crystal  symmetry  theory  result
RbBaSb  P63/mmc  GAM  minimum optical phonon frequency ω_min at the Γ point (imaginary modes negative) 24.69 cm^-1
rhombohedral LiIrSe2  R-3m, No. 166  r2SCAN meta-GGA  heat of formation -0.68 eV per atom